Computed values

When the Σ11 (113) symmetric tilt grain boundary about the [1-10] axis in fluorite CoSi2, with Ta substituting for Co (1.07 solutes per nm² of boundary) is calculated with DFT (r2SCAN) (remark: not checked against measurements), the energy of segregation from the same kind of site in bulk CoSi2 to the most stable site (negative if bound) is -2.31 eV.